First-principles data

Within B3LYP-D4/C-PCM with no outer waters, [Bi(SO4)(OH)(H2O)5] (solvent: water) (distorted pentagonal bipyramidal, singlet, ligand bound by 1 sulfuryl O; ligand, in any protonation state: sulfate) is found to have a Bi–O(sulfuryl) bond length of 2.361 Å, a Bi–OOH distance of 2.144 Å, a shortest Bi–O(water) distance of 2.467 Å and a longest Bi–O(aqua) distance of 2.821 Å.